Q: What does DFT-HSE06 give for Rh2Si in Pnma, orthorhombic (r2SCAN structure, axes b < a < c)?
A: The mean Fermi velocity is 3.56 ×10⁵ m/s.

Task: estimate the DFT-r2SCAN result for LiAu3Sn4 in P6_3mc, hexagonal (r2SCAN structure).
Answer: mean Fermi velocity 8.74 ×10⁵ m/s

Task: estimate the r²SCAN+SOC result for La2Ni2Zn in Immm, orthorhombic (r2SCAN structure, axes a < b < c).
Answer: mean Fermi velocity 3.68 ×10⁵ m/s

Q: What does DFT-HSE06 give for LaPd in Cmcm (r2SCAN structure, axes a < c < b)?
A: The mean Fermi velocity is 6.69 ×10⁵ m/s.

Task: estimate the DFT-r2SCAN result for CsCl-type Mg0.5Hg0.5 (r2SCAN structure).
Answer: mean Fermi velocity 15.8 ×10⁵ m/s

Q: What does DFT-HSE06 give for Y2Ir3Ge5 in Ibam, orthorhombic (r2SCAN structure, axes c < a < b)?
A: The mean Fermi velocity is 4.62 ×10⁵ m/s.

Task: estimate the DFT-HSE06 result for La2C2Cl in C2/c, monoclinic (r2SCAN structure, axes b < c < a).
Answer: mean Fermi velocity 8.40 ×10⁵ m/s

Task: estimate the DFT-r2SCAN result for Mo2SbS2 in P2_1/m, monoclinic (r2SCAN structure, axes b < a < c).
Answer: mean Fermi velocity 4.12 ×10⁵ m/s

Task: estimate the DFT-r2SCAN result for KAu4In6 in P-6m2, hexagonal (r2SCAN structure).
Answer: mean Fermi velocity 9.42 ×10⁵ m/s

Q: What does LAK give for C15 KBi2 (r2SCAN structure) (remark: without dispersion, so weakly bound layers or chains may lie too far apart)?
A: The mean Fermi velocity is 12.9 ×10⁵ m/s.

Task: estimate the DFT-HSE06 result for monoclinic CoSb2 in P2_1/c, monoclinic (r2SCAN structure, axes b < a < c).
Answer: mean Fermi velocity 4.56 ×10⁵ m/s

Q: What does DFT-HSE06 give for Lu3Ru2Ge3 in Cmcm, orthorhombic (r2SCAN structure, axes a < b < c)?
A: The mean Fermi velocity is 4.33 ×10⁵ m/s.